Calculations on the (0 0 1) surface of CsYbI<sub>3</sub> (No. 62) (8.3 Å slab) with HSE12 (remark: 4f levels left out) yield a VBM depth below vacuum of 6.89 eV. Calculations on a sheet of PbCdSn2S4 (Pm) (2 layers) with rVV10 (remark: doubtful: this method may have relaxed the cell to another structure than the given one) yield a VBM depth below vacuum of 3.69 eV. Calculations on the (1 1 0) surface of ordered GeS<sub>0.5</sub>Te<sub>0.5</sub> (No. 11) (13.1 Å slab) with HSEsol+SOC yield a VBM depth below vacuum of 5.17 eV. Calculations on a two-dimensional (2D) nanosheet of copper germanate with HSE12 yield a VBM depth below vacuum of 8.66 eV. With DFT (r2SCAN), we obtain for the (10-10) surface of rubidium iron molybdate (No. 147) (14.8 Å slab) (remark: not the ground state) a VBM depth below vacuum of 5.86 eV. With DFT (r2SCAN), we obtain for the (1 1 0) surface of BeGeSb<sub>2</sub> (No. 122) (8.2 Å slab) a VBM depth below vacuum of 4.81 eV. Calculations on the (0 0 1) surface of ferberite (iron tungstate) (9.8 Å slab) with r²SCAN+rVV10 yield a VBM depth below vacuum of 5.64 eV. With hybrid DFT (HSE06), we obtain for the (1 1 0) surface of ordered PbS<sub>0.25</sub>Se<sub>0.5</sub>Te<sub>0.25</sub> (No. 123) (6.2 Å slab) a VBM depth below vacuum of 4.49 eV.